First-principles data

amorphous InGaZnO4 quenched at 270 K/ps, O atom (bonded to 1 In and 2 Ga; 3.57 Å from the defect) at interstitial H (charge -1; as a hydroxyl; nearest metals Ga at 2.5 Å, Zn at 2.6 Å, Ga at 2.6 Å, In at 2.8 Å and Ga at 3.0 Å) by LAK on r²SCAN geometries (remark: such values missed their lab check; a learned potential made the glass; metals trap two of the electrons, and in HSE06 such forms are almost never as stable as charge +1; includes a lasting rearrangement of the glass) → nuclear quadrupole coupling constant C_Q of ¹⁷O 5.55 MHz